Task: estimate the r2SCAN+rVV10 result for SrCd11Zn4Se16 [I-42m].
Answer: shear modulus 14 GPa and Young's modulus 39 GPa

Q: What does DFT-HSE06 give for erbium oxyselenide [P-3m1] (remark: 4f levels left out)?
A: The theoretical least direct gap is 3.22 eV.

Task: estimate the r2SCAN+rVV10 result for LiLuS2 [R-3m].
Answer: volume 19.2 Å³ per atom

Task: estimate the DFT-r2SCAN result for CsLiSe [P4/nmm].
Answer: volume 29.2 Å³ per atom

Q: What does r2SCAN+U give for Sc2V3O8 [P-1]?
A: The bulk modulus is 188 GPa.

Q: What does DFT-r2SCAN give for MnCo5Ga2 [R-3m]?
A: The energy of formation is -0.19 eV per atom.

Q: What does r2SCAN+rVV10 give for NaSrP [P-62m]?
A: The theoretical band gap is 1.75 eV.

Q: What does r2SCAN, against HSE06's band edges give for gold at an interstitial site in Fe3Al2Si3 [P-1]?
A: The defect's donor level, below the conduction-band bottom is 0.54 eV and the defect's deepest level, from the nearer band edge is 0.46 eV.

Q: What does DFT-HSE06 give for ordered Mg0.5Hg0.5O [R-3m]?
A: The theoretical least direct gap is 3.67 eV and the theoretical band gap with spin-orbit coupling is 3.08 eV.

Task: estimate the DFT-r2SCAN result for the (11-22) surface of CeCo4B [P6/mmm].
Answer: surface energy 1.95 J/m²

Task: estimate the r2SCAN+rVV10 result for the (130) surface of Zn2InBi5 [Cm].
Answer: surface energy 0.46 J/m²

Q: What does DFT-r2SCAN give for Mn2Co3Ga [Immm]?
A: The volume is 11.4 Å³ per atom.

Q: What does r2SCAN+rVV10 give for the (110) surface of A15 V3Ir [Pm-3n]?
A: The work function is 4.23 eV.

Q: What does r2SCANh give for Ba4HgSn11O16 [Pm]?
A: The net moment is 0.00 μB per atom.

Q: What does DFT-r2SCAN give for the (010) surface of LaSn2 [Cmmm]?
A: The adsorption energy of whole NH3 in r2SCAN is -0.74 eV.

Task: estimate the DFT-r2SCAN result for LaFeRhSi2 [P4/nmm] (no spin).
Answer: volume 17.0 Å³ per atom